Calculated properties

With DFT (PBEsol), we obtain for Ag2InSc3 [P4/mmm, tetragonal] a mean atomic volume of 20.2 Å³/atom. Calculations on RaSSrTe [Cm, monoclinic] with OFR2 yield an electron band mass of 0.43 m0.